Simulation summary

Formula, Symmetry, System, Method, Remark, Result
ZnHgSnGeP4, I-4, -, DFT-PBEsol, -, bulk modulus 74 GPa
LaScGa2, P4/mmm, -, hybrid DFT (HSE06), -, volume 22.6 Å³/atom
Hf2Te, I4/mmm, -, DFT (r2SCAN), -, phonon-limited resistivity at 300 K 29.7 μΩ cm
monoclinic AlBiO₃, Cm, -, DFT-PBEsol, -, energy of formation -2.15 eV/atom
rhombohedral WNa₃O₃F₃, R3, +2.4% axial strain along [0001] at fixed cross-section, SOGGA11, -, mean electronic relative permittivity 2.238; long-wavelength refractive index (mean over directions) 1.496; birefringence (extraordinary less ordinary index) -0.070
trigonal KGeO₆I, P312, -, PBEsol0, -, theoretical band gap 5.70 eV
TaWS3Te, P3m1, +2% uniaxial strain along [1-100], TASK, -, density of states within about 0.2 eV of the Fermi level 0.400 states/eV per atom
rhombohedral Zn₂BeMgTe₄, R3m, -, PET-OMAD-S (machine-learned potential), -, volume 27.7 Å³/atom
trigonal MoRe₃Se₂Te₆, P3m1, -, rVV10, -, net moment 0.13 μB/atom
tetragonal SnIn₂MgAs₄, I4̄2m, -, PBEsol+D3(BJ), -, volume 26.9 Å³/atom
tetragonal ZnRu₃V₂, P4/mmm, -, OFR2, -, volume 13.2 Å³/atom
hexagonal W₃RuCN₃, P6̄m2, fixed NbW₃CN₃ cell, DFT-PBEsol, -, density of states within about 0.2 eV of the Fermi level 0.583 states/eV per atom
MgZnCd3Te5, P1, -, PET-OMat-S (machine-learned potential), -, volume 34.5 Å³/atom
rhombohedral Mg₂NF, R3̄m, -, DFT (LDA), -, theoretical smallest direct gap 0.670 eV
trigonal NbTaTi₂N₄, P3m1, -, DFT (r2SCAN), -, density of states within about 0.2 eV of the Fermi level 0.362 states/eV per atom
monoclinic MoZnS₄, P2/c, -, PET-MAD-S 1.6 (machine-learned potential), without LO-TO splitting, top optical phonon 452 cm-1